Computed values

- TaLiO3 [Pnma, no. 62]: DFT-HSE06 calculated band gap 4.27 eV [experimental value: TaLiO3 (R3c): band gap = 4.7 eV]
- W6MoCr [Cmmm]: DFT-r2SCAN mean Bader charge (W) -0.08 e, mean Bader charge (Mo) 0.08 e, mean Bader charge (Cr) 0.40 e
- PtRhY2 [Amm2, no. 38]: DFT-r2SCAN permittivity at 633 nm (ε1) 0.24, permittivity at 633 nm (ε2) 24
- ZnAgLi2F8 [Cmmm, no. 65]: DFT-r2SCAN colour CIELAB (L*) 44, colour CIELAB (a*) 3, colour CIELAB (b*) 7, colour CIELAB (C*) 7
- Sn2PdNiLa [P4/nmm, no. 129]: DFT-r2SCAN nearest neighbours (Ni–Sn) 2.51 Å, nearest neighbours (Pd–Sn) 2.69 Å, nearest neighbours (La–Sn) 3.41 Å
- C18H15ClN2O2 [P-1, no. 2]: r2SCAN+rVV10 energy above hull 215 meV/atom, cohesive energy 5.15 eV/atom, density 1.50 g/cm³
- Sn2La6ON [Fm-3m, no. 225]: r2SCAN+rVV10 mean Bader basin volume (La) 24.5 Å³, mean Bader basin volume (Sn) 42.9 Å³, mean Bader basin volume (O) 12.6 Å³, mean Bader basin volume (N) 14.0 Å³
- SnAl3Ti12 [Pmmm, no. 47]: DFT-r2SCAN field gradient Vzz (Sn) 1.71 ×10²¹ V/m², field gradient's asymmetry (Sn) 0.27
- Mn9Zr2Sc [C2, no. 5]: DFT-r2SCAN bulk modulus 70 GPa
- InAg2Ca [P63/mmc, no. 194]: DFT-r2SCAN shear modulus 26.2 GPa, Young's modulus 68.6 GPa, Poisson ratio 0.31, density 6.78 g/cm³, hydrostatic bulk modulus 59.1 GPa, universal anisotropy index 0.12
- Au4AgLa2Si3 [P-4m2, no. 115]: DFT-r2SCAN mean Bader charge (La) 1.66 e, mean Bader charge (Ag) -0.08 e, mean Bader charge (Au) -1.04 e, mean Bader charge (Si) 0.30 e
- Ag3MgBa2 [Fmmm, no. 69]: DFT-r2SCAN field gradient Vzz (Mg) 1.63 ×10²¹ V/m², field gradient's asymmetry (Mg) 0.04, quadrupole coupling size (Mg) 7.85 MHz, highest NQR line (Mg) 2.35 MHz
- Cu2MgLa [R-3m, no. 166]: DFT-r2SCAN reflectance (450 nm) 48 %, reflectance (550 nm) 57 %, reflectance (633 nm) 60 %, reflectance (650 nm) 60 %
- UAg2Rb2S4 [C2/m, no. 12]: r2SCAN+rVV10 formation energy -1.23 eV per atom
- Y3CoPd [P21/m]: DFT-r2SCAN largest spin moment within a sphere 1.43 μB
- SnPd4La2Sb3 [P-4m2, no. 115]: DFT-r2SCAN states at the Fermi level per eV per atom of its element (Sb 5p) 0.41